At the r2SCAN+rVV10 level, a free-standing (112) film of 3 cation layers cut from anatase (I41/amd) TiO2 (bare) (remark: not checked against measurements) shows a surface stress along the 5.34 Å cell edge (tensile positive) of -1.35 N/m, a surface stress σs perpendicular to the 5.34 Å cell vector (negative if compressive) of -0.13 N/m and a magnitude of the surface stress fxy (x along the 5.34 Å cell edge) of 0.00 N/m.